When In<sub>12</sub>Sn<sub>3</sub>Bi intermetallic (space group P4/mmm) is calculated with r²SCAN, the d<sub>NN</sub>(In–Bi) is 3.16 Å, the first-neighbor distance r(In–In) is 3.16 Å and the d<sub>NN</sub>(In–Sn) is 3.16 Å.
When rock-salt CsF (space group Fm-3m) is calculated with r²SCAN, the d<sub>NN</sub>(Cs–F) is 3.01 Å.
We ran r²SCAN on Y<sub>3</sub>Mg<sub>2</sub>Ir<sub>2</sub>PtZn (space group Amm2) and found that its d<sub>NN</sub>(Mg–Pt) is 2.68 Å, its d<sub>NN</sub>(Pt–Zn) is 2.68 Å, its d<sub>NN</sub>(Ir–Zn) is 2.76 Å and its d<sub>NN</sub>(Y–Ir) is 2.93 Å.
We ran r²SCAN on Mo3Al2C (space group P4132) and found that its d<sub>NN</sub>(Mo–C) is 2.15 Å and its first-neighbor distance r(Al–Al) is 2.55 Å.
We ran r²SCAN+rVV10 on CaMg(HAsO<sub>4</sub>)<sub>2</sub>·2H<sub>2</sub>O (space group P-1) and found that its d<sub>NN</sub>(H–O) is 0.97 Å, its d<sub>NN</sub>(As–O) is 1.67 Å, its d<sub>NN</sub>(Mg–O) is 2.05 Å and its d<sub>NN</sub>(Ca–O) is 2.30 Å.
We ran r²SCAN on nickel palladium silicide (Ni<sub>3</sub>PdSi<sub>4</sub>) (space group Pmm2) and found that its d<sub>NN</sub>(Ni–Si) is 2.33 Å and its d<sub>NN</sub>(Pd–Si) is 2.36 Å.
When CsAu(N3)4 (space group C2/c) is calculated with r²SCAN, the first-neighbor distance r(N–N) is 1.14 Å, the d<sub>NN</sub>(Au–N) is 2.04 Å and the d<sub>NN</sub>(Cs–N) is 3.27 Å.
When Ba<sub>7</sub>Pd<sub>4</sub>Pt intermetallic (space group Cm) is calculated with r²SCAN, the d<sub>NN</sub>(Ba–Pt) is 3.11 Å and the d<sub>NN</sub>(Ba–Pd) is 3.14 Å.